First-principles data

Calculations on the O5 Sr2 Zn3 (010) surface in No. 71 with r2SCAN meta-GGA yield an IP of 4.40 eV. With r2SCAN meta-GGA, we obtain for Ca1 O3 Si1 in No. 15 a formation energy of -3.23 eV atom⁻¹. When Ca1 O3 Si1 (phase not stated) is measured, the formation enthalpy is -1634.9 kJ/mol (single crystal, 298 K).